rhombohedral LaAlO3 [R-3c], vacancy of O, in its lowest form at each charge by DD-r2SCAN (remark: rough, as the host's stress is far from linear; not checked against measurements) => pressure coefficient of the transition level's height above the valence band (+2/+1) -5 meV/GPa, pressure coefficient of the transition level's depth below the conduction band (+2/+1) -3 meV/GPa
alpha-quartz O<sub>2</sub>Si, gold interstitial defect, lowest formation energy configuration for each q by HSE06 (remark: energies and stresses disagree on it; not checked against measurements) => pressure coefficient of the transition level's height above the valence band (+2/+1) 88 meV/GPa, pressure coefficient of the transition level's depth below the conduction band (+2/+1) 17 meV/GPa
A-La<sub>2</sub>O<sub>3</sub>, pair made of substitutional silicon on the lanthanum site and the oxygen vacancy, lowest formation energy configuration for each q by HSE06 (remark: an unsure charge correction; not checked against measurements) => pressure coefficient of the transition level's height above the valence band (+3/+2) -11 meV/GPa, pressure coefficient of the transition level's depth below the conduction band (+3/+2) 16 meV/GPa
α-quartz GeO<sub>2</sub>, germanium vacancy, lowest formation energy configuration for each q by DD-r2SCAN (remark: depends on the cell's size; not checked against measurements) => pressure coefficient of the transition level's height above the valence band (0/-2) -100 meV/GPa, pressure coefficient of the transition level's depth below the conduction band (0/-2) 147 meV/GPa
monoclinic HfO2 [P21/c], interstitial C, in its lowest form at each charge by HSE06 (remark: an unsure charge correction; not checked against measurements) => pressure coefficient of the transition level's height above the valence band (+4/+2) 7 meV/GPa, pressure coefficient of the transition level's depth below the conduction band (+4/+2) -7 meV/GPa